Formula, Symmetry, Case, Functional, Remark, Result
diopside (CaMgSi2O6), -, "O vacancy, frac. coords [0.14, 0.25, 0.68], Wyckoff symbol 8f", DD-RSH-CAM, further charges may be stable, (0/2+) charge transition level above the VBM 5.35 eV; (0/2+) charge transition level below the CBM 3.89 eV
GaP, -, "migration of the Pd interstitial, charge state 0", HSE06 hybrid DFT, -, migration energy (Em) for three-dimensional transport 0.41 eV
(100) FeCo3 surface, "P4/mmm, No. 123", "outermost layer 2 Co, subsurface FeCo", r2SCAN meta-GGA, -, work function 4.51 eV
(001) NbRh2Cu surface, "P4/mmm, No. 123", "outermost layer half a plane of Rh, subsurface NbCu", r2SCAN meta-GGA, -, work function 4.28 eV
Cu2InBSe4, "I-4, No. 82", "In vacancy, under the most favorable growth conditions for the defect", r²SCAN with HSE06 band edges, -, "E_f(q = +1, EF = E_VBM) 1.92 eV; E_f(q = -3, EF = E_VBM) 3.76 eV"
wurtzite GaN, P63mc, Mn on Ga's site next to Si on Ga's site, HSE06 hybrid DFT, -, (+/2+) charge transition level above the VBM 0.42 eV; (+/2+) charge transition level below the CBM 2.78 eV; (0/+) charge transition level above the VBM 1.19 eV; donor ionization energy (0/+) 2.00 eV
Ta5B6, "Cmmm, No. 65", "neutral Ta vacancy, Wyckoff position 2a at (0, 0, 0), Ta-rich limit", r2SCAN meta-GGA, -, E_form 2.46 eV
(110) La(CN2)F surface, "Cmcm, No. 63", "outermost layer F, subsurface La, from the bulk band edges", HSE06 hybrid DFT, -, ionization potential (IP) 6.13 eV
aragonite-type SrCO3, -, "O-site N, Wyckoff position 4c at (0.1, 0.25, 0.59)", r²SCAN with HSE06 band edges, further charges may be stable, number of singly occupied orbitals in the 0 charge state 1; number of singly occupied orbitals in the -1 charge state 0.00
(011) BaAgP3O9 surface, "P212121, No. 19", "outermost layer BaO, subsurface O, from the bulk band edges", HSE06 hybrid DFT, -, ionization potential (IP) 6.46 eV
C20H14N2O2, P-1, "F on O's site, site 2i at 0.41 0.47 0.73", r²SCAN+rVV10 with HSE06 band edges, further charges may be stable, (0/+) charge transition level above the VBM 1.55 eV; donor ionization energy (0/+) 1.06 eV
kotoite (Mg3(BO3)2), -, "Mg-site Li, crystallographic site 2a located at 0, 0, 0", r²SCAN with HSE06 band edges, further charges may be stable, PL band width W(300 K) for electron capture by the 0 state 0.84 eV
Hg3Se2Cl2, "I213, No. 199", Se-site N, r²SCAN+rVV10 with HSE06 band edges, -, (2+/3+) charge transition level above the VBM 0.06 eV; (2+/3+) charge transition level below the CBM 2.82 eV; acceptor ionization energy (−/0) 1.58 eV; (−/0) charge transition level below the CBM 1.31 eV
Sr3Ga3SbSi2O14, "P321, No. 150", Ga-site Mn, HSE06 hybrid DFT, -, (+/2+) charge transition level above the VBM 0.15 eV; (+/2+) charge transition level below the CBM 5.36 eV; (0/+) charge transition level above the VBM 1.95 eV; donor ionization energy (0/+) 3.57 eV; acceptor ionization energy (−/0) 3.56 eV; (−/0) charge transition level below the CBM 1.95 eV
(001) Nb2Rh2GaSb surface, "I-42d, No. 122", "outermost layer 2 Rh, subsurface Nb2GaSb", r2SCAN meta-GGA, -, work function 4.05 eV
fenaksite (KNaFeSi4O10), -, "(01-1) slab, outermost layer O, subsurface Fe", r²SCAN+U, -, Δz of surface O (positive away from the slab center) -0.03 Å